First-principles data

rev-vdW-DF2 predicts that NH2NH* → NHNH* + H* on Ir(111) precovered with 13.6 F/nm² (in-plane cell area 1.03 nm²) (remark: the barrier may be too high, as the path starts above the reactants' lowest state) has a transition-state N–H bond length for the bond being broken of 1.51 Å, a rigid-slab imaginary frequency at the first-order saddle point, given as a positive number of 887 cm-1, a Q_ads^TS (Bader, net) of 0.56 e and a ΔZPE‡ (forward) of -0.19 eV.
rev-vdW-DF2 predicts that the reaction Ta(N(CH3)2)4(NH2)* → Ta(N(CH3)2)4(NH)* + H* on N-terminated ε-TaN(10-11) has a transition-state N–H bond length for the bond being broken of 1.34 Å, a rigid-slab imaginary frequency at the first-order saddle point, given as a positive number of 1546 cm-1, a Q_ads^TS (Bader, net) of -0.31 e and a ΔZPE‡ (forward) of -0.13 eV.